Calculated properties

Within r²SCAN, bradleyite (Na$_{3}$Mg(CO$_{3}$)(PO$_{4}$)) is found to have a phonon free energy F$_{ph}$(50 K) of 86 meV atom⁻¹, a phonon free energy F$_{ph}$(100 K) of 85 meV atom⁻¹, a phonon free energy F$_{ph}$(200 K) of 76 meV atom⁻¹, a phonon free energy F$_{ph}$(298 K) of 60 meV atom⁻¹, a phonon free energy F$_{ph}$(600 K) of -22 meV atom⁻¹ and a phonon free energy F$_{ph}$(1000 K) of -182 meV atom⁻¹.